Computed values

the aqueous cleavage of the Sn-O bond of Sn(OH)-OSnOH (a cluster model of SnO) by water, 3 further explicit waters, in pure water, hydrolysis
functional: ωB97M-V/SMD//B3LYP-D4
remark: this method missed its lab check; rough, as its top isn't a saddle; the metal has fewer neighbors than in many solids, so may react far more easily than its film; the metal may hold too few waters; ωB97M-V's barriers on metals are below measured ones; forms with a further bridge, which can be much lower, were left out
gas-phase electronic part of the Gibbs energy barrier at 25 °C: 36.4 kJ/mol
continuum solvation part of the Gibbs energy barrier at 25 °C: 0.3 kJ/mol
zero-point part of the Gibbs energy barrier at 25 °C: -10.3 kJ/mol
thermal enthalpy part of the Gibbs energy barrier at 25 °C: 1.6 kJ/mol
entropic (-TΔS) part of the Gibbs energy barrier at 25 °C: -4.9 kJ/mol

Σ13 (431)[-111] symmetric tilt grain boundary in bcc Mo, 0 K tensile test along the boundary normal without Poisson contraction, 40-site bicrystal, smallest width 2.7 Å, boundary separation 13 Å, cutoff energy 450 eV, strain referenced to the pristine bicrystal length, tensile positive
functional: r²SCAN
normal stress (at 0% strain): 0.0 GPa
normal stress (at 3% strain): 9.6 GPa
normal stress (at 6% strain): 17.4 GPa
normal stress (at 9% strain): 23.6 GPa
normal stress (at 12% strain): 28.2 GPa
normal stress (at 13.5% strain): 29.6 GPa

adsorbate-free AlN(10$\bar{1}$0), gain peak (mostly the umbrella of CH3 bonded to N) in the infrared difference spectrum (after less before, reacting groups only, field normal to the surface, 20 cm-1 line width) of the step Hf(NMe2)4 → Hf(NMe2)3* + NMe2*, in-plane cell area of 0.9 nm²
functional: r2SCAN+rVV10
remark: not checked against measurements; the product may have lower forms
infrared intensity gained (per cell, as that of one line of the same height): 4.4 km/mol

gaseous BiI, name: bismuth monoiodide
functional: G0W0@ωB97X-D3(BJ)//ωB97X-D3(BJ)
remark: not checked against measurements
binding energy of occupied level 7 (counted from the highest, with levels of like energy grouped): 18.6 eV
binding energy of occupied level 8 (counted from the highest, with levels of like energy grouped): 21.2 eV